Calculated properties

Q: What does r2SCAN+rVV10 give for monoclinic lanthanum copper tin selenide (LaCuSnSe₃) [P2₁/m, #11]?
A: The electron density-of-states effective mass is 1.2 m₀, the CB effective density of states at 300 K is 3.1e+19 cm⁻³, the energy offset of the second conduction band from the first is 0.28 eV, the valence-band hole effective mass is 0.86 m₀, the m*_DOS,h is 1.3 m₀ and the N_v at 300 K is 3.5e+19 cm⁻³.

Q: What does r2SCAN+rVV10 give for orthorhombic rubidium gadolinium silver sulfide (RbGd₂AgS₄) [Cmcm, #63]?
A: The electron density-of-states effective mass is 1.8 m₀, the CB effective density of states at 300 K is 5.9e+19 cm⁻³, the CB1–CB2 separation within the CBM spin channel is 0.00 eV, the valence-band hole effective mass is 0.93 m₀, the m*_DOS,h is 1.3 m₀ and the N_v at 300 K is 3.7e+19 cm⁻³.

Task: estimate the DFT (r2SCAN) result for CsTlW2O8 [P-3m1].
Answer: electron density-of-states effective mass 5.8 m₀, CB effective density of states at 300 K 3.5e+20 cm⁻³, energy offset of the second conduction band from the first 1.76 eV, valence-band hole effective mass 4.5 m₀, m*_DOS,h 15 m₀ and N_v at 300 K 1.4e+21 cm⁻³

Task: estimate the r2SCAN+U result for monoclinic bismuth iron titanium oxide (Bi₅FeTi₃O₁₅) [P2₁, #4].
Answer: electron density-of-states effective mass 8.7 m₀, CB effective density of states at 300 K 6.5e+20 cm⁻³, CB1–CB2 separation within the CBM spin channel 0.00 eV, valence-band hole effective mass 4.2 m₀, m*_DOS,h 5.6 m₀ and N_v at 300 K 3.3e+20 cm⁻³

Task: estimate the r2SCAN+U result for rhombohedral nickel oxide (Ni₁₅O₁₆) [R3̄m, #166].
Answer: electron density-of-states effective mass 1.8 m₀, CB effective density of states at 300 K 6.1e+19 cm⁻³, CB1–CB2 separation within the CBM spin channel 0.06 eV, energy distance to the bottom of the conduction band of opposite spin 2.47 eV, valence-band hole effective mass 1.4 m₀ and m*_DOS,h 1.8 m₀

Q: What does DFT (r2SCAN) give for monoclinic Pb₂CuP₂O₈ [C2/m, #12]?
A: The electron density-of-states effective mass is 9.7 m₀, the CB effective density of states at 300 K is 7.6e+20 cm⁻³, the CB1–CB2 separation within the CBM spin channel is 2.33 eV, the valence-band hole effective mass is 8.3 m₀, the m*_DOS,h is 8.7 m₀ and the N_v at 300 K is 6.4e+20 cm⁻³.

Task: estimate the r2SCAN+rVV10 result for rhombohedral Mo₂CrSe₂S₄ [R3m, #160].
Answer: electron density-of-states effective mass 3.7 m₀, CB effective density of states at 300 K 1.8e+20 cm⁻³, CB1–CB2 separation within the CBM spin channel 0.00 eV, valence-band hole effective mass 0.95 m₀, m*_DOS,h 0.88 m₀ and N_v at 300 K 2.1e+19 cm⁻³

Q: What does DFT (r2SCAN) give for Al₅Ho₃O₁₂ garnet?
A: The electron density-of-states effective mass is 1.0 m₀, the CB effective density of states at 300 K is 2.6e+19 cm⁻³, the energy offset of the second conduction band from the first is 0.27 eV, the valence-band hole effective mass is 3.2 m₀, the m*_DOS,h is 5.1 m₀ and the N_v at 300 K is 2.9e+20 cm⁻³.

Q: What does DFT (r2SCAN) give for monoclinic VLiTe₃O₁₂ [P2, #3]?
A: The electron density-of-states effective mass is 1.7 m₀, the CB effective density of states at 300 K is 5.5e+19 cm⁻³, the energy offset of the second conduction band from the first is 0.22 eV, the valence-band hole effective mass is 2.5 m₀, the m*_DOS,h is 2.3 m₀ and the N_v at 300 K is 8.8e+19 cm⁻³.

Q: What does r2SCAN+U give for monoclinic lithium manganese iron oxide (Li₃Mn₂FeO₆) [C2/m, #12]?
A: The electron density-of-states effective mass is 3.0 m₀, the CB effective density of states at 300 K is 1.3e+20 cm⁻³, the CB1–CB2 separation within the CBM spin channel is 0.04 eV, the valence-band hole effective mass is 2.0 m₀, the m*_DOS,h is 3.1 m₀ and the N_v at 300 K is 1.3e+20 cm⁻³.

Q: What does r2SCAN+U give for monoclinic strontium iron fluoride (SrFeF₅) [P2₁/c, #14]?
A: The electron density-of-states effective mass is 37 m₀, the CB effective density of states at 300 K is 5.7e+21 cm⁻³, the CB1–CB2 separation within the CBM spin channel is 0.00 eV, the m*_DOS,h is 22 m₀, the N_v at 300 K is 2.5e+21 cm⁻³ and the energy offset ΔE to the next same-spin valence band is 0.00 eV.

Task: estimate the r2SCAN+rVV10 result for Fr2SeCl6 [Fm-3m].
Answer: electron density-of-states effective mass 1.7 m₀, CB effective density of states at 300 K 5.6e+19 cm⁻³, energy offset of the second conduction band from the first 0.72 eV, valence-band hole effective mass 3.0 m₀, m*_DOS,h 9.5 m₀ and N_v at 300 K 7.4e+20 cm⁻³

Q: What does DFT (r2SCAN) give for trigonal calcium niobium vanadium oxide (CaNbVO₆) [P3̄1c, #163]?
A: The electron density-of-states effective mass is 11 m₀, the CB effective density of states at 300 K is 9e+20 cm⁻³, the energy offset of the second conduction band from the first is 0.00 eV, the valence-band hole effective mass is 3.1 m₀, the m*_DOS,h is 8.5 m₀ and the N_v at 300 K is 6.2e+20 cm⁻³.

Task: estimate the DFT (r2SCAN) result for rhombohedral gallium rhodium fluoride (GaRhF₆) [R3̄, #148].
Answer: electron density-of-states effective mass 6.2 m₀, CB effective density of states at 300 K 3.8e+20 cm⁻³, energy offset of the second conduction band from the first 0.43 eV, valence-band hole effective mass 9.5 m₀, m*_DOS,h 16 m₀ and N_v at 300 K 1.6e+21 cm⁻³

Task: estimate the r2SCAN+rVV10 result for triclinic C₂₂H₃₆F₈I₂N₂O₂ [P1̄, #2].
Answer: electron density-of-states effective mass 13 m₀, CB effective density of states at 300 K 1.2e+21 cm⁻³, CB1–CB2 separation within the CBM spin channel 0.79 eV, m*_DOS,h 16 m₀, N_v at 300 K 1.6e+21 cm⁻³ and energy offset ΔE to the next same-spin valence band 1.23 eV

Task: estimate the DFT (r2SCAN) result for CaPdP2O7 [Imma].
Answer: electron density-of-states effective mass 6.6 m₀, CB effective density of states at 300 K 4.3e+20 cm⁻³, energy offset of the second conduction band from the first 0.21 eV, valence-band hole effective mass 0.94 m₀, m*_DOS,h 5.7 m₀ and N_v at 300 K 3.4e+20 cm⁻³

Q: What does DFT (r2SCAN) give for monoclinic Be₂Ge₂As₃P [C2, #5]?
A: The electron density-of-states effective mass is 0.57 m₀, the CB effective density of states at 300 K is 1.1e+19 cm⁻³, the energy offset of the second conduction band from the first is 0.01 eV, the valence-band hole effective mass is 0.33 m₀, the m*_DOS,h is 0.66 m₀ and the N_v at 300 K is 1.3e+19 cm⁻³.

Task: estimate the r2SCAN+rVV10 result for Cs2Ag2HfS4 [C222].
Answer: electron density-of-states effective mass 0.61 m₀, CB effective density of states at 300 K 1.2e+19 cm⁻³, energy offset of the second conduction band from the first 0.62 eV, valence-band hole effective mass 0.99 m₀, m*_DOS,h 2.5 m₀ and N_v at 300 K 9.9e+19 cm⁻³

Task: estimate the DFT (r2SCAN) result for Ba3(BO3)(PO4) [P63mc].
Answer: electron density-of-states effective mass 0.69 m₀, CB effective density of states at 300 K 1.4e+19 cm⁻³, energy offset of the second conduction band from the first 0.19 eV, valence-band hole effective mass 2.3 m₀, m*_DOS,h 4.1 m₀ and N_v at 300 K 2.1e+20 cm⁻³

Q: What does DFT (r2SCAN) give for VCoAs [Pnma]?
A: The electron density-of-states effective mass is 6.1 m₀, the CB effective density of states at 300 K is 3.8e+20 cm⁻³, the CB1–CB2 separation within the CBM spin channel is 0.01 eV, the valence-band hole effective mass is 2.2 m₀, the m*_DOS,h is 4.1 m₀ and the N_v at 300 K is 2e+20 cm⁻³.

Task: estimate the r2SCAN+U result for monoclinic barium titanium oxide (Ba₃Ti₄O₉) [C2, #5].
Answer: electron density-of-states effective mass 4.5 m₀, CB effective density of states at 300 K 2.4e+20 cm⁻³, CB1–CB2 separation within the CBM spin channel 0.15 eV, valence-band hole effective mass 4.8 m₀, m*_DOS,h 4.1 m₀ and N_v at 300 K 2.1e+20 cm⁻³

Task: estimate the DFT (r2SCAN) result for orthorhombic lithium protactinium vanadium sulfide (LiPaVS₄) [Imma, #74].
Answer: electron density-of-states effective mass 6.8 m₀, CB effective density of states at 300 K 4.5e+20 cm⁻³, CB1–CB2 separation within the CBM spin channel 0.03 eV, valence-band hole effective mass 4.5 m₀, m*_DOS,h 7.7 m₀ and N_v at 300 K 5.3e+20 cm⁻³

Q: What does r2SCAN+rVV10 give for orthorhombic cesium silver zirconium selenide (Cs₂Ag₂ZrSe₄) [C222, #21]?
A: The electron density-of-states effective mass is 0.62 m₀, the CB effective density of states at 300 K is 1.2e+19 cm⁻³, the energy offset of the second conduction band from the first is 0.60 eV, the valence-band hole effective mass is 0.94 m₀, the m*_DOS,h is 2.5 m₀ and the N_v at 300 K is 1e+20 cm⁻³.

Q: What does DFT (r2SCAN) give for orthorhombic bismuth scandium niobium oxide (BiSc₂NbO₈) [Cmmm, #65]?
A: The electron density-of-states effective mass is 0.67 m₀, the CB effective density of states at 300 K is 1.4e+19 cm⁻³, the energy offset of the second conduction band from the first is 2.90 eV, the valence-band hole effective mass is 2.0 m₀, the m*_DOS,h is 1.9 m₀ and the N_v at 300 K is 6.6e+19 cm⁻³.